{"compound": "Ge2MoSi4Ti2", "system": "(001)-oriented film, ca. 13 Å thick, in the ordered crystal's own setting", "method": "HSEsol", "computed bandgap energy [eV]": 0.00}